| crystal | symmetry | case | experimental value | functional | result |
|---|---|---|---|---|---|
| Ta2Si | P6_222 | without spin polarization | Ta2Si (I4/mcm): formation enthalpy -125.6 kJ/mol (298 K) | PBE | enthalpy of formation -0.6 eV/atom |
| CoNbGe | Pnma | - | - | PBE | crystal density 8.74 g cm⁻³; energy above the convex hull of competing phases 51 meV atom⁻¹; E_coh 5.72 eV/atom; N(EF) 0.31 per eV per atom |
| LuLiO2 | I4_1/amd | compare: structure | - | RPBE | DFT-RPBE band gap energy Eg 3.87 eV |
| SnBa2Te3 | Imm2 | - | - | r2SCAN+rVV10 | crystal density 5.31 g cm⁻³; energy above the convex hull of competing phases 53 meV atom⁻¹; E_coh 4.02 eV/atom |
| SnLi7 | R-3m | - | - | PBE | volume per atom 19 Å³ per atom |
| Fe2MnP6 | P2/m | - | - | PBE | magnetic moment 0.1 Bohr magnetons per atom |
| Mn2Ba5O9 | Imm2 | - | - | r2SCAN+U | crystal density 6.08 g cm⁻³; energy above the convex hull of competing phases 65 meV atom⁻¹ |
| Pt5Sn2 | P4/mmm | - | - | PBE | volume per atom 18 Å³ per atom |
| Co2K5S6 | Cm | - | - | r2SCAN | magnetic moment 0.0 Bohr magnetons per atom |
| Fe5O8 | F-43m | - | - | r2SCAN | maximum local moment m_max 3.67 μB; μ0M 0.00 T; magnitude of the spin polarisation of the Fermi-level density of states 0.0 % |
| Ca2BiCrO6 | Cmc21 | - | - | r2SCAN+U | crystal density 5.00 g cm⁻³; energy above the convex hull of competing phases -16 meV atom⁻¹ |
| CuFe4V3 | Cmmm | - | - | r2SCAN | crystal density 7.58 g cm⁻³; energy above the convex hull of competing phases 115 meV atom⁻¹; E_coh 4.56 eV/atom; N(EF) 0.72 per eV per atom |
| BaNaAs | Pnma | - | - | an optimally tuned hybrid (PBE-based, with a spin-orbit correction) | theoretical difference between the minimum direct gap and the fundamental gap with the optimally tuned hybrid functional 0.00 eV |
| BaTi4O9 | Pmmn | - | density 4.55 g/cm³ (orthorhombic) | r2SCAN | crystal density 4.50 g cm⁻³; energy above the convex hull of competing phases 4 meV atom⁻¹; E_coh 6.68 eV/atom |
| MoTaC | Pna2_1 | without spin polarization | - | r2SCAN | volume per atom 13 Å³ per atom |
| AuCsTe | Pmma | - | - | an optimally tuned hybrid with spin-orbit coupling | theoretical band gap Eg 2.3 eV |
| CsCo2F7 | P4/mmm | - | - | r2SCAN+U | crystal density 4.17 g cm⁻³; energy above the convex hull of competing phases 14 meV atom⁻¹ |
| CrNiBO4 | Pnma | - | - | r2SCAN | volume per atom 9 Å³ per atom |
| Ni9In5 | P-6m2 | - | - | r2SCAN | enthalpy of formation -0.1 eV/atom |
| KCoSnO4 | P2/m | - | - | r2SCAN+U | theoretical band gap Eg 2.9 eV |
| CaMg2N2 | P-3m1 | - | - | diffusion Monte Carlo on cohesion (with LDA's fixed nodes) | E_coh (DMC) 3.87 eV/atom |
| Ba3Ge2O4Te3 | R3m | - | band gap 2.08 eV (trigonal) | r2SCAN+rVV10 | theoretical band gap Eg 1.8 eV |
| orthorhombic LiO2 | - | - | - | HSE06 | theoretical smallest valence-to-conduction band separation at the same k-point 2.36 eV |
| IrTeBr | P-3m1 | - | - | r2SCAN+rVV10 | magnetic moment 0.0 Bohr magnetons per atom |
| RbBiTi2O6 | R3m | compare: mixture | - | RPBE against the same mixture | RPBE energy relative to the mixture of competing phases 98 meV atom⁻¹ |
| MoVCsCl6 | P3m1 | - | - | r2SCAN+U | volume per atom 33 Å³ per atom |
| CoO2H | P2_1/c | without spin polarization | - | r2SCAN | enthalpy of formation -1.2 eV/atom |
| Cu3GdBa2O7 | Pmmm | - | - | r2SCAN | enthalpy of formation -2.0 eV/atom |
| Eu2AlSiO6 | P4/mmm | - | - | HSE06 | enthalpy of formation -3.0 eV/atom |
| Pd2MnSc | P4_2/mmc | - | - | r2SCAN | volume per atom 16 Å³ per atom |
| CuIn2AsTe2 | I-4m2 | - | - | HSE06 | volume per atom 30 Å³ per atom |
| Be6O3N2 | R3m | - | - | PBE | magnetic moment 0.0 Bohr magnetons per atom |